Simulation summary

one-shot HSE06 on r²SCAN+rVV10 orbitals and geometries predicts that a free-standing (001) slab of polar orthorhombic (Pca21) HfO₂ with 6 cation layers (polarization axis c, +1.5% applied biaxial strain, 1 OH⁻ bound to the positively poled surface and as many H⁺ to the negatively poled one per 27 Å² cell) (remark: not checked against measurements; sensitive to the arrangement of H; the k-mesh can miss a band edge) has an ionisation energy (polarization's positive face) of 7.45 eV, an ionisation energy (polarization's negative face) of 7.16 eV, an electron affinity (polarization's positive face) of 2.29 eV, an electron affinity (polarization's negative face) of 2.00 eV and a calculated band gap (counting any surface states) of 5.2 eV.

r²SCAN+rVV10 predicts that the reaction ScI2* + F* + SiI4(g) → ScI3* + SiFI3(g) at a top Sc atom (originally bonded to 5 F) on (100) ScF₃ at the fivefold site (1.62 nm² supercell) (remark: not checked against measurements; a state may be metastable) has a reaction energy of the ligand's uptake of 0.74 eV.

CCSD(T)//PBE0-D3(BJ) predicts that the gas-phase reaction TeH(OMe) → TeH2 + HCHO (remark: not checked against measurements) has a reaction enthalpy at 298 K of 18.5 kJ/mol.

ωB97M-V/SMD//B3LYP-D4 with no outer waters predicts that [WF₄(OH)(H₂O)] (solvent: water) (octahedrally coordinated, doublet spin state) has a HOMO energy of -8.654 eV, a LUMO energy (may be a diffuse state) of -0.348 eV, a continuum solvation energy of -128.7 kJ/mol and a dipole moment of 12.35 D.

PBEsol on r²SCAN geometries gives glide on (01-10) with slip vector 1/3[2-1-10] in niobium disilicide (P6₂22, hexagonal) (d = 0.66 Å between the atomic planes on either side of the cut) (remark: not checked against measurements) a unstable stacking fault energy (relaxed only along the normal) of 2914 mJ/m².

HSE06-D3//r²SCAN+rVV10 predicts that CF₄-adsorbed α-quartz SiO₂ (0001) surface, 9.7 geminal silanol groups/nm² (molecularly adsorbed at 0.70 per nm²) (remark: the same calculation in r2SCAN+rVV10 missed its lab check) has an adsorption energy (negative if bound) of -0.14 eV.

HSE06 on r²SCAN geometries predicts that an O atom (bonded to 1 In and 3 Zn; 3.54 Å from the defect) at interstitial H (charge +1; as a hydroxyl; nearest metals In at 2.6 Å, In at 2.7 Å, Zn at 2.8 Å, Zn at 3.0 Å and In at 3.1 Å) in low-density amorphous structure of InGaZnO₄ at 5.53 grams per cubic centimetre (remark: such values missed their lab check; a learned potential made the glass) has a quadrupole coupling C_Q of ¹⁷O of -1.72 MHz.

ωB97M-V//ωB97X-D3(BJ) gives the gas-phase dissociation VS2⁻ → VS⁻ + S (remark: not checked against measurements; unsure, as CCSD(T) disagrees; a ground state's spin is unsure; spin-contaminated) a dissociation energy at 0 K of 5.22 eV.

ωB97M-V//ωB97X-D3(BJ) gives the gas-phase dissociation FNO⁻ (much stretched) → NF + O⁻ (remark: not checked against measurements) a dissociation energy at 0 K of 5.54 eV.

r²SCAN predicts that barium-doped ZrO₂, antipolar orthorhombic phase (Pbca), 3.12% of cation sites doped, 1.56% of oxygen sites vacant as compensation (epitaxially strained to the (001) plane of the polar phase at +3% biaxial strain, in its own lowest-energy orientation, single Zr₃₁BaO₆₃ SQS) (remark: not checked against measurements) has a shortest edge of the pseudocubic cell of 4.939 Å, a middle edge of the pseudocubic cell of 5.227 Å and a longest edge of the pseudocubic cell of 5.467 Å.

r²SCAN predicts that an O atom (bonded to 3 Ga; 2.74 Å from the defect) at an O vacancy (charge 0; the missing O was bonded to 1 In and 2 Ga; nearest metals Ga at 1.6 Å, In at 1.6 Å, Ga at 2.7 Å, Ga at 3.0 Å and In at 3.2 Å) in a-In-Ga-O (cation ratio In:Ga = 1:1) (remark: not checked against measurements; a learned potential made the glass; with the core hole its sign may differ) has an initial-state O 1s binding-energy shift (relative to its element's mean in the defect-free film) of -0.22 eV and an initial-state O 1s binding-energy shift (relative to the same atom without the defect) of -0.06 eV.

r²SCAN+rVV10 predicts that wurtzite Zn₀.₇₅₀Ca₀.₂₅₀O, 180° domain wall, (10-10) wall plane (zigzag inversion domain wall IDB*, one random distribution of the alloying elements, 216 sites in the model) (remark: not checked against measurements) has a wall energy of 104 mJ/m² and a mean barrier for the wall to move one step, held flat of 167 mJ/m².

r²SCAN+rVV10 gives perovskite LaLuO3 ((001) film at -3% biaxial strain, space group P21/m, pseudocubic axes a ≤ b) (remark: not checked against measurements) a lattice constant a of 4.026 Å, a lattice constant b of 4.026 Å, a lattice constant c of 4.266 Å, a volume per formula unit of 69.11 Å³, a mean bond angle at the anions that join octahedra of 142.8 degrees and a largest deviation of a cell angle from 90° of 1.6 degrees.

r²SCAN on r²SCAN+rVV10 geometries predicts that the reaction P-O + H2 → P-H + H-O of one molecule with one P-O bond in BPSG with an atomic ratio B:P:Si = 3:2:14 (modeled as Si₂₈B₆P₄O₇₅) (site-averaged over 3 representative bonds) (remark: the same calculation in r2SCAN+rVV10 missed its lab check on reaction energies; the glass is a bond-switching model) has a reaction energy (from the free gas and the empty glass, negative if favourable) of 0.49 eV.

harmonic transition-state theory on optB88-vdW//rev-vdW-DF2 predicts that the dissociation of CH₃CH₂C* into CH₃CHC* and H* on the Si-terminated TiSi(210) surface (lattice parameters b < c < a) (remark: the same calculation in rev-vdW-DF2 missed its lab check on barriers) has a log10 of the forward rate constant in s⁻¹ (200 °C) of 8.2, a log10 of the forward rate constant in s⁻¹ (300 °C) of 9.1, a log10 of the forward rate constant in s⁻¹ (400 °C) of 9.7 and a log10 of the backward rate constant in s⁻¹ (300 °C, per site at unit coverages) of 10.0.

a collision-limit estimate on PBE0-D3(BJ) predicts that the gas-phase reaction HfCl4(SMe2) → HfCl4 + Me2S (remark: not checked against measurements) has a log10 of an upper bound on the high-pressure rate constant in s⁻¹ (200 °C) of 9.4, a log10 of an upper bound on the high-pressure rate constant in s⁻¹ (300 °C) of 10.8 and a log10 of an upper bound on the high-pressure rate constant in s⁻¹ (400 °C) of 11.9.

ωB97M-V//ωB97X-D3(BJ) gives the gas-phase dissociative ionization e⁻ + BCl(NMe2) → B(NMe2) + Cl⁺ + 2 e⁻ (remark: not checked against measurements) a thermochemical threshold energy at 0 K of 16.63 eV.

LC-ωPBE-D3(BJ)/SMD//B3LYP-D4 gives the aqueous cleavage of the Si-O bond of Si(OH)2F-OSi(OH)3 (a cluster model of SiO2) by OH⁻ (no further explicit waters, etchant at 1 mol/L, associative path) (remark: this method missed its lab check; with so few waters the separated reactants lie too high, so the etchant seems too reactive) a Gibbs energy barrier at 25 °C (largest rise from the reactants or any minimum reached first) of 41.9 kJ/mol and a log10 of the Eyring rate per bond in s⁻¹ (25 °C, 1 mol/L of etchant) of 5.5.

r²SCAN predicts that Zr interstitial in a-W₂N (geometry-optimized from the largest cavities, site average) (remark: a learned potential made the glass) has a Bader charge of Zr (at rest) of 2.02 e, a Bader volume of Zr (at rest) of 11.5 Å³, a magnetic moment of Zr (at rest) of 0.0 μB and a distance from Zr to its nearest atom (at rest) of 2.15 Å.

r²SCAN+rVV10 predicts that a surface Cu atom (bonded to 9 Cu, and to O of the adsorbate; 0.1 Å above the adsorbate-free surface's top heavy atom) beside intact adsorbed MeCHO on bare Cu(111) (coverage 1.14 per nm²) has a shortest bond length Cu-Cu of 2.54 Å, a longest bond length Cu-Cu of 2.57 Å and a bond length Cu-O (to the adsorbate) of 2.13 Å.

r²SCAN predicts that a free-standing 1.82 nm thick (110) film of NiAl (Pm-3m) (9 atomic layers, with 8.6 N atoms/nm² adsorbed in an ordered layer on the top face, 300 K, current along [001]) (remark: not checked against measurements; the adsorbed layer is unstable against desorbing as molecules) has a ballistic conductance per width (Fermi level shifted by -0.2 eV) of 19.1 G₀/nm, a ballistic conductance per width (Fermi level shifted by -0.1 eV) of 18.5 G₀/nm, a ballistic conductance per width (Fermi level shifted by +0.1 eV) of 18.0 G₀/nm and a ballistic conductance per width (Fermi level shifted by +0.2 eV) of 18.2 G₀/nm.

HSE06 ΔSCF on r²SCAN+rVV10 geometries gives a Hf atom (bonded to 4 Cl, and to 2 N of the surface) of intact adsorbed HfCl4 on Si(100)-(2×1), with one NH2 and one H on each dimer, and every NH2 on the same side of the row (coverage 0.85 per nm²) (remark: not checked against measurements; less sure, as electrons probably drifted into a level that the hole pulls down; less sure for a transition metal in a compound) a core-level Hf 4f7/2 binding-energy shift (relative to Hf bonded to 4 Cl in gaseous HfCl4) of -3.06 eV.

ωB97M-V/C-PCM//B3LYP-D4 gives the oxidative attack of HO₂⁻ on the Si–Si bond of the Si(OH)₂F–SiH₃ cluster model of Si in water (microsolvated by 3 additional H2O, c(etchant) = 1 mol/L, oxidation in multiple steps) (remark: this method missed its lab check) a Gibbs energy of the reactant complex relative to the separated reactants (25 °C) of -32.5 kJ/mol, a Gibbs energy of the first transition state relative to the separated reactants (Si-O forms, 25 °C) of -6.1 kJ/mol, a Gibbs energy of the intermediate relative to the separated reactants (adduct, 25 °C) of -39.8 kJ/mol, a Gibbs energy of the second transition state relative to the separated reactants (Si-O forms, Si-Si breaks, O-O breaks and H transfer, 25 °C) of 0.1 kJ/mol and a Gibbs energy of the product complex relative to the separated reactants (25 °C) of -574.8 kJ/mol.

r²SCAN gives a Ga atom (neighbours O at 1.84, 1.85 and 1.89 Å; H at 1.59 Å; nearest metal In at 2.99 Å; 1.59 Å from the defect) at an O vacancy holding one H (charge +1; as H on metal; the missing O was bonded to 3 In and 1 Ga; nearest metals Ga at 1.8 Å, In at 2.3 Å, In at 2.4 Å, In at 2.8 Å and In at 3.7 Å) in a-In-Ga-O (cation ratio In:Ga = 3:1) (remark: not checked against measurements; a learned potential made the glass; without the cell's charged background, about 0.2 eV higher per unit of positive charge; with the core hole its sign may differ) an initial-state Ga 1s binding-energy shift (relative to its element's mean in the defect-free film) of 0.45 eV and an initial-state Ga 1s binding-energy shift (relative to the same atom without the defect) of 0.17 eV.

RPBE//r²SCAN+rVV10 predicts that the reaction CH3O3S* + H2O → MeSO3H + OH* at a full inhibitor layer of methanesulfonic acid (bound by MeSO3H → CH3SO3* + ½ H2; 6.1 per nm²) on bare W(110) (1.48 nm² cell) (remark: r2SCAN+rVV10 missed its lab check on layers' densities and losses; a higher saddle may lie on the way; a lower path may exist; includes a rearrangement of the surface; the top comes before the co-reactant splits) has an activation barrier (from the adsorbed state) of 2.97 eV.

HSE gives Al₂RhLi (Fm-3m, cubic) (r2SCAN-optimized geometry) a ballistic conductance per area (across the (001) plane) of 0.901 ×10¹⁵ S/m², a ballistic conductance per area (across the (110) plane) of 0.887 ×10¹⁵ S/m² and a ballistic conductance per area (across the (111) plane) of 0.905 ×10¹⁵ S/m².

HSE06 ΔSCF on r²SCAN+rVV10 geometries gives a C atom (bonded to 2 H, N and C) of intact adsorbed BuNH2 on amorphous Si₃N₄ with areal densities of 4.3 × 10¹⁴ NH₂/cm² and 4.3 × 10¹⁴ NH/cm² (θ = 0.86 nm⁻²) (remark: not checked against measurements; one small patch, and a learned potential made the glass; the surface is metastable, as it has a lower form; a bond of the surface opens) a core-level C 1s binding-energy shift (relative to C bonded to 2 H, N and C in gaseous BuNH2) of -0.19 eV.

PBE0-D3(BJ)/SMD//B3LYP-D4 predicts that acid attack by aqueous H₃O⁺ on the silicon nitride model cluster Si(NH₂)₂F-NHSiH₃ with hydrolysis of its Si–N bond (1 further explicit water, etchant at 1 mol/L, associative path) (remark: this method missed its lab check; probably overstates the barrier, as another protonated group would leave first; with so few waters the separated reactants lie too high, so the etchant seems too reactive; ωB97M-V's Si-N barriers are far below those from measured etch rates) has a Gibbs energy barrier at 25 °C (largest rise from the reactants or any minimum reached first) of 71.4 kJ/mol and a log10 of the Eyring rate per bond in s⁻¹ (25 °C, 1 mol/L of etchant) of 0.3.

r²SCAN predicts that an O atom (bonded to 2 In and 2 Zn; 3.56 Å from the defect) at an O vacancy (charge +2; the missing O was bonded to 1 In and 3 Zn; nearest metals Zn at 1.9 Å, In at 2.1 Å, Zn at 2.2 Å, Zn at 3.1 Å and Zn at 3.2 Å) in a-In-Zn-O (cation ratio In:Zn = 1:1) (remark: such values missed their lab check; a learned potential made the glass) has a quadrupole coupling C_Q of ¹⁷O of 1.14 MHz and a field-gradient asymmetry η of 0.61.

ωB97X-D3(BJ) predicts that the reactant complex of the gas-phase ligand exchange Cu(dmap)2 + SiH2Cl2 → Cu(dmap)Cl + SiH2ClOCH(CH2N(CH3)2)(CH3) (doublet; dmap: 1-dimethylamino-2-propoxide) has an entropy at 298 K and 1 bar relative to the separated reactants of -185.3 J/(mol K), a total Hirshfeld charge on the first reactant's atoms of 0.33 e and a net spin population on the first reactant's atoms of 0.99.

optB88-vdW//rev-vdW-DF2 gives HI/Mo₅Si₃(110) (Si-terminated) (remark: the same calculation in rev-vdW-DF2 missed its lab check; some starts fell apart, so it may be short-lived) an adsorption energy (negative if bound) of -0.49 eV.

PW6B95-D3(BJ)//ωB97X-D3(BJ) gives the reactant complex of the gas-phase reaction Hf(CH3)2Cp2 + SiF(OH)(OSiH3)2 → Hf(OSiF(OSiH3)2)(CH3)Cp2 + CH4 (singlet; second reactant: a molecular model of a silanol beside a fluoride; surface modeled: silica) (remark: not checked against measurements) an enthalpy at 298 K relative to the separated reactants of -29.3 kJ/mol.